Calculated properties

compound  space group  case  theory  remark  result
L12 TaRh3  -  (110) single crystal, transport along [001], fully diffuse surface scattering (p = 0)  r2SCAN + a Boltzmann size-effect model  not checked against measurements; its bulk resistivity comes from a calculation that missed its lab check  square-wire resistivity at 295 K and 5 nm linewidth 27.1 micro-ohm cm; square-wire resistivity at 295 K and 10 nm linewidth 17.7 micro-ohm cm; square-wire resistivity at 295 K and 20 nm linewidth 12.8 micro-ohm cm
amorphous In2O3 (a-In2O3)  -  In atom (bonded to 6 O at 2.07 to 2.28 Å) (the lower in coupling of 2 such), pristine structure from quench run 2  LAK on r2SCAN geometries  such values missed their lab check, which had only other elements; a learned potential made the glass  C_Q(¹¹⁵In) -111 MHz
gas-phase reaction Al(allyl)3 → Al(allyl)2 + allyl  -  -  PBE0-D3(BJ)  -  r_min(Al–C), leaving ligand, reactant 1.989 angstrom; largest Al-C separation between the centre and the leaving ligand in the reactant 3.829 angstrom; summed Wiberg-Mayer bond order to the departing ligand 0.80; relaxed stretching force constant of the bond being broken 193 N/m; Bader charge of the leaving ligand in the reactant -0.73 e; De (frozen fragment geometries) 324 kJ mol⁻¹
rupture of the Si–Cl bond on acid (H3O⁺) hydrolysis of Si(OH)3-Cl in water  -  3 extra explicit H2O, [etchant] = 1 M, associative pathway  ωB97M-V/SMD//B3LYP-D4  this method missed its lab check; probably too high, as the hydronium must stay beside the bond  maximum Gibbs energy rise from the reactants or any minimum to a later transition state at 25 °C 64.6 kJ mol⁻¹; log10 of the pseudo-first-order Eyring rate constant per bond in s⁻¹ at 25 °C and 1 mol/L etchant 1.5; log_10 of the second-order transition-state theory rate constant per bond in M⁻¹ s⁻¹ (25 °C, dilute limit) 1.5
[In(NO3)(H2O)5]2+ (solvent: water)  -  octahedral, singlet, ligand bound by 1 O; ligand, in any protonation state: nitrate  B3LYP-D4/C-PCM with no outer waters  -  length of the indium–oxygen bond to the ligand 2.185 angstrom; minimum In–O(H2O) bond distance 2.190 angstrom; longest In–OH2 bond length 2.206 angstrom
freestanding HfO2 membrane with (111) faces and 5 cation layers, derived from the polar oIII polymorph (Pca2_1)  -  ε_biaxial = +3%, bare slab, polar axis ∥ [001]  r2SCAN+rVV10  not checked against measurements  average Bader charge per cation in cation layer 1 from the P+ surface 2.63 e; average Bader charge per cation in cation layer 2 from the P+ surface 2.66 e; average Bader charge per cation in cation layer 3 from the P+ surface 2.67 e; average Bader charge per cation in cation layer 4 from the P+ surface 2.67 e; average Bader charge per cation in cation layer 5 from the P+ surface 2.64 e
surface reaction Si3H8(ads) → SiH3SiHSiH3(ads) + H(ads) on C49-TiSi2(021) with Si termination (lattice parameters a < c < b)  -  -  optB88-vdW//rev-vdW-DF2  the same calculation in rev-vdW-DF2 missed its lab check; further bonds break past the saddle  ETS − E(gas-phase reactant) -0.82 eV
H-transfer step from adsorbed AlH2Cl to the Ru(0001) surface, AlH2Cl* → AlHCl* + H*  -  -  rev-vdW-DF2  -  breaking Al-H bond distance at the TS 2.47 angstrom; imaginary frequency of the transition state (magnitude, rigid slab) 415 cm^-1; net QTAIM charge on the adsorbate in the transition state 0.58 e
Rh(111) surface reaction CF3COCHCOCF3(ad) → CF3C(O)CC(CF3)O(ad) + H(ad)  -  hfac: hexafluoroacetylacetonate  harmonic transition-state theory on RPBE//rev-vdW-DF2  -  log10 of the forward rate constant in s⁻¹ at 200 °C 6.2; log10 of the forward rate constant in s⁻¹ at 300 °C 7.5; log10 of the forward rate constant in s⁻¹ at 400 °C 8.4; log10 kb (s⁻¹ per site, unit coverages) at 300 °C 4.7
B located at the Σ5 (001) twist grain boundary of bcc Mo  -  most stable site, solute coverage of 1 atom per 0.99 nm²  DFT-r2SCAN  -  shortest B-Mo distance from the solute 2.19 angstrom; Bader charge on the B solute atom -1.08 e; Voronoi volume of the B solute 10.6 Å³
P segregant at the Ta-terminated Mo(110)/WC-type TaN(0001) coincidence interface  -  1.05 nm² of interface per solute atom, surface cell ratio 15:14, relative rotation 0.4°, residual TaN strain 1.4% / -0.7%  DFT-r2SCAN  this method missed its lab check; an idealized interface, with no sites tried inside the TaN; the host has moments that may be an artifact  solute-induced change in the work of separation per solute atom in the Rice-Wang model, solute on the Mo side after fracture (negative = embrittling) -1.85 eV; ΔW_sep per unit area, solute staying with the Mo slab on separation -0.28 J/m^2
PZT 50/50 (Pb2ZrTiO6)  R3m  Ga incorporated on the Pb sublattice (Ga_Pb), at the 3a Wyckoff position with 9 O nearest neighbours, average distance 2.77 Å  DD-RSH-CAM  this method missed its lab check  transition level ε(1+/1−) measured from the VBM 2.80 eV; transition level ε(1+/1−) measured down from the CBM 1.58 eV
polar orthorhombic (Pca21) ZrO2 with Gd on 6.25% of the cation sites, Ti on 3.12% of the cation sites and compensating vacancies on 1.56% of the O sites  -  stress-free, one quasi-random Zr29Gd2TiO63 cell, single domain, axis 1 the long one and 3 along the polarization as counted from fluorite  r2SCAN+rVV10  not checked against measurements  elastic stiffness constant C44 77 GPa; elastic stiffness constant C55 72 GPa; elastic stiffness constant C66 109 GPa
a-InGaZnO4 obtained at a quenching rate of 3 K ps⁻¹  -  O atom (bonded to 2 In and 2 Ga at 1.88 to 2.42 Å), pristine structure from quench run 4  r2SCAN with semicore states  such values missed their lab check; a learned potential made the glass; the sign means little, as η is near 1  oxygen-17 quadrupolar coupling C_Q -3.79 MHz
first transition state in the aqueous cleavage of the Si-O bond of Si(CH3)3-OSiH3 (a cluster model of a low-k organosilicate) by water (helped by H2SO4)  -  3 further explicit waters, etchant at 1 mol/L, its parts already together, associative path; at this point: Si-O forms and H transfer  ωB97M-V/SMD//B3LYP-D4  -  Wiberg bond index (WBI) for the Si-O bond to the departing group 0.43; IAO-derived charge of the silicon center 1.51 e; q_IAO(leaving O) -0.84 e; bond order (Wiberg) of the nascent Si–O bond 0.20
Al(CH3)2Cp adsorbed on Al/Co-terminated CoAl(110)  -  -  rev-vdW-DF2  some starts fell apart, so it may be short-lived  vibrational zero-point energy change accompanying adsorption -0.06 eV; q_ads (Bader) -0.84 e; adsorption-induced work function change at a coverage of one adsorbate per 0.91 nm² -1.05 eV; highest harmonic wavenumber of the adsorbate 3043 cm^-1
system of two uncharged Rh atoms in free space  -  lowest-energy state found, separate α and β spatial orbitals  scalar-relativistic Hartree-Fock  unlike r2SCAN's  number of unpaired electrons (nα − nβ) at r = 0.45 Å 4; number of unpaired electrons (nα − nβ) at r = 0.5 Å 8; number of unpaired electrons (nα − nβ) at r = 0.6 Å 4; number of unpaired electrons (nα − nβ) at r = 0.7 Å 4; number of unpaired electrons (nα − nβ) at r = 0.9 Å 4; number of unpaired electrons (nα − nβ) at r = 1 Å 4
monolayer In2S3 in the α-In2Se3 structure  -  at -4% biaxial strain, in a form with sixfold metals and the middle anion centred (AbCaB), on the polar form's lattice  DFT-r2SCAN  not checked against measurements  relative energy with respect to the polar structure -82.89 meV per 5-atom cell
amorphous multicomponent oxide with In, Ga and Zn cations in a mole ratio of 4:1:1  -  O atom (bonded to 2 In, 1 Ga and 1 Zn; 3.30 Å from the defect) at interstitial H (charge +1; as a hydroxyl; nearest metals Ga at 2.4 Å, In at 2.6 Å, In at 2.6 Å, In at 2.9 Å and Ga at 3.2 Å)  DFT-r2SCAN  such values missed their lab check; a learned potential made the glass  oxygen-17 quadrupolar coupling C_Q 1.52 MHz; asymmetry ηQ of the quadrupole coupling tensor 0.39
ferroelectric t-PbTiO3(001) (P4mm) between (001)-oriented aluminum plates with no voltage across them  -  17 cation planes thick, ending in TiO2, fcc Al strained to fit the film, abrupt single-domain model  RPBE on r2SCAN+rVV10 geometries  the same calculation in r2SCAN+rVV10 missed its lab check; sensitive to the k-mesh; carriers spilled into the film in r2SCAN+rVV10, so barriers and fields reflect a pinned band edge, not the interface; includes any change in the interface's bonding  ΔΦB for electrons (P away from electrode − P toward electrode) 0.17 eV
pair of neutral S and Kr atoms in vacuum  -  lowest electronic state found, head-on collision, vs. center-of-mass energy  scalar-relativistic r2SCAN  not checked against measurements  r_min at 1000 eV 0.524 angstrom; r_min at 3000 eV 0.347 angstrom
the gas-phase reaction W(NMe2)6 + NH3 → W(NH2)(NMe2)5 + HNMe2  -  -  transition-state theory on r2SCAN-D4//PBE0-D3(BJ)  not checked against measurements; the barrier from the reactants' complex may be much higher  log10(k′/s⁻¹), with k′ the pseudo-first-order rate constant at 100 Pa co-reactant and 200 °C -25.3; log10(k′/s⁻¹), with k′ the pseudo-first-order rate constant at 100 Pa co-reactant and 300 °C -20.6; log10(k′/s⁻¹), with k′ the pseudo-first-order rate constant at 100 Pa co-reactant and 400 °C -17.2
reaction SiCH2CHCH2* → CH2CHCH2* + Si* on Si-terminated PtSi(011) (axes b < a < c)  -  -  RPBE//rev-vdW-DF2  -  energy barrier for the surface reaction from the adsorbed initial state 0.61 eV
beta-silicon carbide  -  Ni interstitial (Ni_i), electrically neutral, 1x10^20 defects/cc  r2SCAN + T-matrix and Boltzmann transport  this method missed its lab check  ⟨τph-def⁻¹⟩ at 2 THz 0.53 ns⁻¹; ⟨τph-def⁻¹⟩ at 3 THz 4.9 ns⁻¹; ⟨τph-def⁻¹⟩ at 4 THz 59 ns⁻¹; ⟨τph-def⁻¹⟩ at 6 THz 130 ns⁻¹; ⟨τph-def⁻¹⟩ at 8 THz 57 ns⁻¹; ⟨τph-def⁻¹⟩ at 12 THz 48 ns⁻¹